Pb2IrO4 [I4/mmm] by DFT (LDA) → cell volume per atom 14 Å3/atom